First-principles data

We ran DFT-r2SCAN on B on Ga's site next to Be on Ga's site in wurtzite GaN [P63mc] (charge 0, Cs symmetry, local vibrational mode: the 10th highest of 11, in a phonon gap) (remark: its lab check passed, but had no case like this) and found that its Δω_harm (¹¹B→¹⁰B at defect B) is 1.8 1/cm.